First-principles data

quartz (SiO$_2$) (P3$_2$21), nearest-neighbor Mg$_{Si}$–H$_{i}$ pair, charge -1, C1 symmetry, local vibrational mode: the highest of 3, mainly a stretch of O-H
functional: HSE06 at r²SCAN's lattice
harmonic wavenumber for a supercell of 72 lattice sites with single-k-point sampling: 3680 1/cm

Y-doped polar orthorhombic (Pca2_1) ZrO$_2$ with Y on 6.25% of cation sites, compensating vacancies on 1.56% and uncompensated vacancies on 1.56% of the O sites, stress-free, one quasi-random Zr30Y2O62 cell
functional: DFT-PBEsol
remark: not checked against measurements
mean static k value at fixed strain: 27.4
mean optical dielectric constant: 5.68
low-frequency dielectric constant along [100], the long axis, at constant strain: 22.6
ε$_b$ at fixed strain (static): 28.6
low-frequency dielectric constant along [001], the polar axis, at constant strain: 30.8

EI fragmentation CHF$_2$CF$_2$CH$_2$F + e⁻ → [CHF$_2$]⁺ + CH$_2$FCF$_2$ + 2e⁻ (gas phase), parent molecule: 1,1,2,2,3-pentafluoropropane
functional: ωB97M-V//ωB97X-D3(BJ)
thermodynamic threshold (T = 0 K): 12.57 eV

MoC (P-6m2), Al migration by the interstitial mechanism
functional: RPBE on r²SCAN geometries
remark: not checked against measurements
in-plane migration barrier, (001) plane: 1.74 eV
upper bound on the 3D migration barrier: 4.49 eV
highest saddle-point energy along the Al diffusion path relative to bulk Al: 7.32 eV

gaseous TiCl4(AsH3)⁺, doublet, cation of: (arsine)tetrachlorotitanium
functional: ωB97X-D3(BJ)
largest Cl–Ti–Cl bond angle: 111 deg

non-crystalline HfO$_2$ layer over a non-crystalline Al$_2$O$_3$ underlayer, Al atom (bonded to 3 O at 1.78 to 1.83 Å and 1 Hf at 3.04 Å; 1.6 Å from the defect's centre; 0.2 Å into the amorphous HfO2 from the interface) at an O vacancy (charge 0; 1.7 Å into the amorphous HfO2 from the interface) in a stack
functional: r²SCAN ΔSCF on HSE06 geometries
remark: atoms' shifts narrowly missed their lab check; one small model of the interface; the frozen core made Al's shifts 12% off in test molecules
Al 2p BE shift vs. the same atom without the defect: -1.36 eV

loss of one F atom from adsorbed AlH$_2$F to the surface, forming AlH$_2$* and F*, on Al-terminated Al$_3$Ta(110)
functional: RPBE//rev-vdW-DF2
remark: the top lies below the separated reactants or products
E$_{TS}$ − E$_{IS}$, with the adsorbed reactant as initial state: 0.59 eV
transition-state energy relative to the gas-phase reactant: -0.98 eV

CN_ad → C$_{ad}$ + N_ad on the (211) surface of Rh
functional: optB88-vdW//rev-vdW-DF2
remark: the same calculation in rev-vdW-DF2 missed its lab check
E$_{TS}$ − E$_{IS}$, with the adsorbed reactant as initial state: 1.62 eV

gas-phase reaction Sc(SH)3 → Sc(SH)2 + SH
functional: CCSD(T)//PBE0-D3(BJ)
remark: not checked against measurements
bond dissociation enthalpy (BDE) at 298 K: 386.3 kJ mol⁻¹

β-Si$_3$N$_4$, nearest-neighbor O$_{N}$–v$_{N}$ pair, charge -1, spin 1/2, on the N site with 3 Si at a mean 1.73 Å and the N site with 3 Si at a mean 1.74 Å, about Cs symmetry, nucleus: N with 3 Si at 1.72 to 1.78 Å, 3.28 Å from the atom with the most spin, mean of 2 alike
functional: PBEsol on HSE06 geometries
¹⁴N isotropic hyperfine coupling constant: 7.75 MHz
b(¹⁴N) in A∥ = a + 2b: 1.10 MHz
C$_Q$(¹⁴N): -2.30 MHz
site spin magnetisation (Voronoi-cell integration): 0.030 electrons

reaction Hacac* → acac* + H* on Ru/Si-terminated CsCl-type RuSi(110), Hacac: acetylacetone (enol), acac: acetylacetonate
functional: optB88-vdW//rev-vdW-DF2
remark: the same calculation in rev-vdW-DF2 missed its lab check
E$_{TS}$ − E$_{IS}$, with the adsorbed reactant as initial state: 0.63 eV
transition-state energy relative to the gas-phase reactant: -0.32 eV

dissociative electron ionisation of an isolated Ru(O)H molecule giving neutral RuH, O⁺ and 2 outgoing electrons
functional: CCSD(T)//ωB97X-D3(BJ)
remark: not checked against measurements; some of this molecule's thresholds have a large triples correction
thermodynamic threshold (T = 0 K): 18.49 eV

Ga$_2$O$_3$ in the amorphous state, Ga atom (bonded to 4 O; 3.39 Å from the defect) at interstitial H (charge +1; as a hydroxyl; nearest metals Ga at 2.4 Å, Ga at 2.6 Å, Ga at 2.6 Å, Ga at 3.1 Å and Ga at 3.4 Å)
functional: DFT-r2SCAN
remark: not checked against measurements; a learned potential made the glass; includes a lasting rearrangement of the glass; without the cell's charged background, about 0.2 eV higher per unit of positive charge; with the core hole its sign may differ
initial-state chemical shift of the Ga 1s binding energy from its mean in the defect-free film: 0.10 eV
initial-state Ga 1s core-level binding energy shift relative to the same atom in the defect-free structure: 0.03 eV

gaseous Ni(C2H4), name: (ethylene)nickel
functional: ωB97M-V//ωB97X-D3(BJ)
cation relaxation energy (E$_{relaxed}$ − E$_{neutral}$ geometry): -0.27 eV

Ga$_2$S$_3$ analogue of monolayer α-In$_2$Se$_3$, relaxed from a polar start, fourfold metal below and sixfold above
functional: r²SCAN+rVV10
remark: not checked against measurements
computed band gap: 2.18 eV

cyclo[CH2CH2CH2CHCH] adsorbed on Mo(321)
functional: detailed balance with unit sticking on rev-vdW-DF2
remark: this method missed its lab check on binding energies
common logarithm of the desorption rate coefficient k$_{des}$ in s⁻¹ at 200 °C: -2.4
common logarithm of the desorption rate coefficient k$_{des}$ in s⁻¹ at 300 °C: 1.0
common logarithm of the desorption rate coefficient k$_{des}$ in s⁻¹ at 400 °C: 3.4